Simulation summary

At the ωB97M-V//ωB97X-D3(BJ) level, the gas-phase dissociation Ru(acac)2(CO)2 → Ru(acac)2(CO) + CO (acac: acetylacetonato) (remark: not checked against measurements) shows a bond dissociation energy at 0 K of 1.60 eV.
At the rev-vdW-DF2 level, an ordered monolayer of the carboxylic acid C13H10O2 (R-COOH → RCOO* + H*, R = biphenyl-4-yl, H* on a surface anion) on α-Al2O3 (surface orientation (0001), no adsorbates) (molecular coverage 3.41 nm⁻², 2 per periodic cell) (remark: not checked against measurements) shows a reaction energy per molecule (from the uncoated surface and the gas, negative if favourable) of -2.95 eV and a reaction energy per area (from the uncoated surface and the gas, negative if favourable) of -10.0 eV/nm².
At the rev-vdW-DF2 level, Al(CH3)2* + MoOCl4* → Al(CH3)2Cl* + MoOCl3* on Mo(321) (remark: this method puts whole depositions too far uphill) shows a reaction energy (each species adsorbed separately) of -0.97 eV.
According to LDA on r2SCAN geometries, the four-layer ABAB-stacked (hexagonal) inclusion on (111) in beryllium selenide in F-43m (both interfaces combined) (remark: not checked against measurements) has a fault energy of 61.7 mJ/m².
According to HISS, a Ge dangling bond (backed by two Si and one Ge) with added F near the interface of SiO2 on relaxed Si0.25Ge0.75(001) (1.4 Å deep in Si0.25Ge0.75, measured from interface 1) (remark: one site in one model; shallow levels aren't counted; a lower structure may be missing) has a stable charge across the gap of Si0.25Ge0.75 of 0.00 e.
According to harmonic transition-state theory on optB88-vdW//rev-vdW-DF2, CH3CHCHC* → CH2CHCHC* + H* on Al/Ni-terminated NiAl(110) (remark: the same calculation in rev-vdW-DF2 missed its lab check on barriers) has a log10 of the forward rate constant in s⁻¹ (200 °C) of 5.1, a log10 of the forward rate constant in s⁻¹ (300 °C) of 6.5, a log10 of the forward rate constant in s⁻¹ (400 °C) of 7.5 and a log10 of the backward rate constant in s⁻¹ (300 °C, per site at unit coverages) of 7.9.
At the ωB97X-D3(BJ) level, the reactant complex (RC) of the protolysis BCl3(g) + HN(CH3)2(g) → BCl2N(CH3)2(g) + HCl(g) (spin singlet) shows an entropy at 298 K and 1 bar relative to the separated reactants of -175.0 J/(mol K) and a total Hirshfeld charge on the first reactant's atoms of -0.40 e.
At the r2SCAN+rVV10 level, antipolar orthorhombic (Pbca) ZrO2 with Sr on 3.12% of the cation sites and compensating vacancies on 1.56% of the O sites (clamped to the polar phase's (001) plane at 0% biaxial strain, in its own lowest orientation, one quasi-random Zr31SrO63 cell) (remark: not checked against measurements) shows a shortest edge of the pseudocubic cell of 5.066 Å, a middle edge of the pseudocubic cell of 5.098 Å and a longest edge of the pseudocubic cell of 5.281 Å.
At the DFT-LDA level, rutile-structured TiO2 ((110) film clamped to the lattice of RuO2, space group Cmm2, the ideal rutile cell's axes a ≤ b) (remark: not checked against measurements; undoped rutile TiO2 comes out much too soft) shows a mean polar displacement of Ti along a of 0.000 Å, a mean polar displacement of Ti along b of 0.000 Å and a mean polar displacement of Ti along c of 0.140 Å.
According to PBEsol ΔSCF on r2SCAN geometries, C on a lattice site (CGe) in diamond-cubic germanium (at the measured lattice, charge 0, atom: Ge with 1 C at 2.10 Å and 3 Ge at 2.50 Å, 2.1 Å from the defect) (remark: such values missed their lab check; one k-point can split like atoms by about 0.3 eV) has a core-level Ge 2p binding-energy shift (relative to the perfect crystal) of 0.31 eV.
According to r2SCAN + T-matrix and Boltzmann transport, Fe incorporated on the Zn sublattice (FeZn) in B4 zinc(II) oxide (isotropic average, +1 charge state, 5 unpaired spins, electron-phonon scattering not included) (remark: this method missed its lab check on dopants that give free carriers; the defect's scattering is probably a little low; leaves out scattering by the defect's spin or reorientation) has a lattice thermal conductivity at 300 K (1e17 defects/cm³) of 48.1 W/(m K), a lattice thermal conductivity at 300 K (1e18 defects/cm³) of 48.1 W/(m K), a lattice thermal conductivity at 300 K (1e19 defects/cm³) of 47.7 W/(m K), a lattice thermal conductivity at 300 K (1e20 defects/cm³) of 44.5 W/(m K) and a lattice thermal conductivity at 300 K (1e21 defects/cm³) of 30.3 W/(m K).
According to RPBE-D3//r2SCAN+rVV10, atomic Cl adsorbed on GaAs(100)-(2×2), ending in As dimers with one H each (surface concentration 0.78E14 cm-2) (remark: not checked against measurements; a bond of the surface opens) has an adsorption energy (negative if bound) of -2.11 eV and an adsorption energy (against half a free Cl2 molecule) of -0.81 eV.
At the r2SCAN ΔSCF on r2SCAN+rVV10 geometries level, a Ti atom (in Cl3Ti; bonded to 3 Cl, and to 2 O of the surface) of the adsorbed product of the step O-H* + TiCl4 → O-TiCl3* + HCl on OH-terminated amorphous InGaZnO4 (6.9 OH nm⁻²) (areal coverage of 0.86 per square nanometer) (remark: not checked against measurements; one small patch, and a learned potential made the glass; the surface is metastable, as it has a lower form; the product may have lower forms; less sure, as electrons probably drifted into a level that the hole pulls down; less sure for a transition metal in a compound) shows a core-level Ti 2p3/2 binding-energy shift (relative to Ti bonded to 4 Cl in gaseous TiCl4) of -2.25 eV and a final-state (screening) part of the Ti 2p3/2 shift (relative to Ti bonded to 4 Cl in gaseous TiCl4) of -1.16 eV.
According to LAK on r2SCAN geometries, an O atom (bonded to 2 In and 1 Ga at 1.86 to 2.32 Å) in amorphous indium gallium zinc oxide with an atomic ratio of In:Ga:Zn = 10:1:1 (quenched structure 4, no defects) (remark: such values missed their lab check; a learned potential made the glass) has a quadrupole coupling C_Q of ¹⁷O of 4.38 MHz.
According to LDA + Landauer transport, Mn substituting for Al at the (101)[010] symmetric tilt grain boundary in θ-CuAl2 (1.08 at/nm² of solute) (remark: the same calculation in r2SCAN missed its lab check on pure metals' clean boundaries; a lower structure of the clean boundary exists; what a magnetic solute adds depends strongly on the functional; may not be converged) has a specific resistance added to the clean boundary's of 0.060 fΩ m², a specific resistance of 0.687 fΩ m², a mean electron reflection probability of 41.4 % and a Landauer conductance per area of 0.6020 ×10¹⁵ S/m².
At the GGA-PBEsol level, perovskite-type RbTaO3 (stress-free, space group Amm2, pseudocubic axes a ≤ b ≤ c, single domain at 0 K and fixed strain) (remark: the same calculation in r2SCAN+rVV10 missed its lab check; a very soft mode makes the permittivity uncertain along one axis; functionals disagree over twofold along one direction; functionals disagree on whether it's polar; the cell is polar, so this may be a frozen ferroelectric's response; its symmetry isn't settled; one mode may be slightly unstable; the soft mode is very sensitive to the pseudopotentials) shows a lowest principal static permittivity of 68.1, a middle principal static permittivity of 95.8 and a highest principal static permittivity of 12030.